Task: estimate the r²SCAN result for Ca3SrS4 (No. 65) (at 300 K).
Answer: phonon thermal conductivity in the a direction inside one 100 nm grain 6.0 W/(m·K), grain-interior phonon thermal conductivity parallel to b at 100 nm grain size 5.0 W/(m·K) and intragranular κ_lat along the c axis (grain size 100 nm) 7.0 W/(m·K)

Q: What does r2SCAN+U give for NaCaMn2(HPO4)2(PO4) (C2/c) (at 600 K)?
A: The phonon thermal conductivity in the a direction inside one 100 nm grain is 1.5 W/(m·K), the grain-interior phonon thermal conductivity parallel to b at 100 nm grain size is 1.6 W/(m·K) and the intragranular κ_lat along the c axis (grain size 100 nm) is 1.5 W/(m·K).